DFT results

We ran r2SCAN+rVV10 on the silver magnesium indium telluride AgMg2InTe4 in I-42m and found that its volume is 33.6 Å³ per atom.
When cubic perovskite CsCaF3 in Pm-3m is calculated with DFT (r2SCAN), the density is 4.15 g/cm³, the energy above competing phases is -11 meV/atom and the cohesive energy is 4.82 eV/atom.
When the dilute limit of Mo doping in yttrium hafnium nitride YHf2N3 in P-3m1 is calculated with DFT (r2SCAN), the heat of solution of Mo is 1.38 eV, the heat of solution of Mo at saturation is 1.53 eV and the change of volume by one atom of Mo is -2.4 Å³.
We ran DFT (r2SCAN) on the scandium bismuth oxide Sc2BiO in P4/nmm and found that its shear modulus is 38 GPa and its Young's modulus is 100 GPa.
When the magnesium hafnium nitride Mg4HfN4 in P-1 is calculated with DFT (r2SCAN), the shear modulus is 62 GPa and the Young's modulus is 157 GPa.
When the (40-1) surface of Mn3As2 in C2/m is calculated with DFT (r2SCAN), the work function is 4.19 eV.
We ran DFT (r2SCAN) on the (021) surface of barium tin oxide Ba3SnO4 in P21/c and found that its ionization potential is 2.80 eV.
When ScTi2Pb intermetallic in Cmcm is calculated with DFT (PBEsol), the volume is 20.4 Å³ per atom.
We ran DFT (r2SCAN) on Hf2CN in R-3m and found that its net moment is 0.00 μB per atom.
When La28Pd11Ga intermetallic in Cm is calculated with DFT (r2SCAN), the energy of formation is -0.52 eV per atom.
We ran r2SCAN, against HSE06's band edges on Ag on Ga's site in Ag2Ga2SeS3 in C2 and found that its defect's donor level, below the conduction-band bottom is 1.74 eV and its defect's deepest level, from the nearer band edge is 0.74 eV.
When Ca4Ni3C4N in C2/m is calculated with DFT (r2SCAN) (remark: the magnetic order is undecided), the net moment is 0.00 μB per atom.
We ran DFT (r2SCAN) on the lithium manganese oxide Li8Mn4O11 in P1 and found that its energy of formation is -2.21 eV per atom.
When FeCaTeO6 in C2 is calculated with hybrid DFT (HSE06), the calculated band gap is 2.08 eV.
When the scandium copper germanide Sc3Cu4Ge4 in Immm is calculated with DFT (r2SCAN), the density is 6.52 g/cm³, the energy above competing phases is -38 meV/atom, the cohesive energy is 4.54 eV/atom and the states at Fermi level is 0.20 per eV per atom.
When B8 MgTe is calculated with r2SCAN+rVV10, the net moment is 0.00 μB per atom.